Computed values

At the MS2 level, an atomically thin sheet of ordered ZrSe1.5S0.5 (-1.5% equibiaxial in-plane strain) shows an E_vac − E_CBM of 5.3 eV.
According to DFT (PBEsol), Li2TaNbO6 (lithium tantalum niobium oxide) (R-3) (P = 8 GPa) has an electron band mass of 0.63 m_e.
At the DFT (PBEsol) level, alpha-lithium metaborate (P = 6 GPa) (remark: doubtful) shows an electron band mass of 1.78 m_e.
According to rev-vdW-DF2, chromium sulfide bromide (Pmmn) (P = 2 GPa) has a wavenumber of the lowest-lying optical phonon at the Brillouin zone centre (negative if imaginary) of 81.47 1/cm.
According to DFT (PBEsol), an atomically thin sheet of ordered W0.5Mo0.5O3 (-1.5% equibiaxial in-plane strain) has a computed bandgap energy of 0.9 eV.
At the LDA (VWN) level, scandium fluoride (R-3c) shows a computed bandgap energy of 6.0 eV.
According to PET-OMat-S (machine-learned potential), Ga3Al3P5Sb (P3m1) (remark: without LO-TO splitting) has a highest phonon wavenumber at q = 0 (without LO–TO splitting) of 438 1/cm.
At the DFT (PBE) level, InGaTe2 (I222) (-0.8% biaxial strain in the (001) plane) shows an energy relative to the unstrained structure of 0.621 meV per atom and an average in-plane stress (σxx + σyy)/2 (tensile > 0) of -0.382 GPa.